antiperovskite Mn3NiN (space group Pm-3m), (110) surface, ending in half a plane of Mn over MnNiN; DFT (r2SCAN); perpendicular relaxation of the outermost manganese atoms away from the slab's central plane -0.36 Å
Sc4Sb3Te (space group Cmmm, orthorhombic), Sb–Te antisite pair, charge: 0; r2SCAN+rVV10; energy cost of swapping two nearby atoms -0.01 eV